Calculated properties

Formula & Functional & Remark & Thermochemical threshold at 0 K [eV] \\
\hline
ionizing electron–ScCl$_3$(AsH$_3$) collision in the gas phase that yields the ScCl$_3$ cation, a neutral AsH$_3$ fragment and 2 free electrons & B2GP-PLYP-D3(BJ)//ωB97X-D3(BJ) & not checked against measurements & 11.89 \\
the gas-phase dissociative electron attachment e⁻ + Cr(PF3)2 → Cr(PF3) + PF3⁻ & B2GP-PLYP-D3(BJ)//ωB97X-D3(BJ) & not checked against measurements; spin-contaminated & 0.58 \\
gas-phase dissociative ionization e⁻ + IrCp(PMe3) → Ir(PMe3)⁺ + Cp + 2 e⁻ & r2SCAN-D4//ωB97X-D3(BJ) & not checked against measurements & 9.80 \\
gas-phase dissociative ionization e⁻ + SbH2(NMe2) → SbH2 + NMe2⁺ + 2 e⁻ & r2SCAN-D4//ωB97X-D3(BJ) & not checked against measurements; a ground state's spin is unsure; the ion is taken intact, though it has a lower isomer & 10.40 \\